When CaPtGa (P-6m2) is calculated with MS-PBEl (remark: doubtful: it includes the strain energy of another functional's geometry), the formation enthalpy is -0.82 eV per atom.
We ran GGA-PBEsol on Fe7InCN (F-43m) and found that its formation enthalpy is -0.03 eV per atom.
We ran mBEEF on Ge5Si (C2/m) (remark: doubtful: it includes the strain energy of another functional's geometry) and found that its formation enthalpy is 0.01 eV per atom.
We ran r2SCAN meta-GGA on NaRhF6 (Fm-3m) and found that its formation enthalpy is -1.98 eV per atom.